crystal & case & method & remark & substitution energy of O for Ru (O referenced to gas-phase H$_2$O minus H$_2$, Ru to solid Ru) [eV] & energy change on moving the impurity to this site from an equivalent site 4.4 Å below the surface [eV] \\
\hline
one O dopant at a first-layer Ru lattice site of the Ru(10$\bar{1}$1) slab & relaxed O position: off-site & r2SCAN+rVV10 on rescaled rev-vdW-DF2 geometries & the same calculation in rev-vdW-DF2 missed its lab check on pure metals & 0.50 & -3.37 \\